alpha-TiNBr by PBE+D3(BJ) (remark: without LO-TO splitting) => top zone-centre optical mode 643 1/cm
Pb4SnS2Te3 in C2/m by PET-OMat-S (machine-learned potential) => lowest optical phonon frequency at Γ (imaginary shown as negative) -65.58 1/cm
Pt3Zn3SnSb in Pmm2, +1.5% biaxial strain in the (100) plane by PBE => volume 17.6 Å3/atom
trigonal AgLiCl2 in P3m1 by PBE => VRH shear modulus G 5.64 GPa, Young's modulus (Voigt–Reuss–Hill average) 15.69 GPa, C11 28.30 GPa, C12 18.97 GPa, C13 21.21 GPa
cubic SnZrSrBaO6 in F-43m by HSE06@PBE => calculated minimum direct band gap 6.120 eV
rhombohedral ordered HgSe0.5Te0.5 in R3m by PET-OMat-S (machine-learned potential) => C44 12.42 GPa, VRH Poisson's ratio 0.329, longitudinal sound velocity vl (polycrystalline) 2.722 km s⁻¹, transverse sound velocity vt of the polycrystalline aggregate 1.376 km s⁻¹, Debye temperature (elastic) 141.9 K
trigonal ordered Cd0.5Zn0.5S in P3m1, under biaxial strain of +1% in the (0001) plane by PBEsol => hole effective mass mh* harmonically averaged over directions 0.395 m0, E_strained − E_unstrained 1.299 meV per atom, direction-averaged in-plane stress σip (positive for tension) 1.119 GPa
TiRu2IrO8 in P2/m, +1.6% uniaxial strain along [100] by r2SCAN+rVV10 => density of states within about 0.4 eV of the Fermi energy 0.544 states/eV per atom